Computed values

## Ba4Rh2AuZn [P-6m2]
DFT-r2SCAN results
a-axis lattice constant: 4.546 Å
unit cell dimension c: 17.11 Å
theoretical density: 5.517 g/cc
average nearest-neighbor distance ⟨d_NN⟩: 2.981 Å

## Sc₈Au₆InSn [C2/m]
DFT-r2SCAN results
a-axis lattice constant: 16.07 Å
cell length b: 4.834 Å
unit cell dimension c: 8.488 Å
theoretical density: 9.098 g/cc
average nearest-neighbor distance ⟨d_NN⟩: 2.862 Å
interaxial angle β in the conventional cell: 100.8 °